Computed values

- Si, lithium interstitial adjacent to a vacancy, charge +1, spin 1, about C3v symmetry: PBEsol on HSE06 geometries total spin population on the Li atoms 0.22 electrons, total spin population on the Si atoms 1.78 electrons
- alpha-quartz SiO2 (P3221), N on O's site next to interstitial Li, charge -1, spin 1/2, about C1 symmetry: r2SCAN on HSE06 geometries (remark: this charge is never the stable one) total spin population on the Li atoms 0.01 electrons, total spin population on the N atoms 0.00 electrons, total spin population on the O atoms 0.45 electrons, total spin population on the Si atoms 0.54 electrons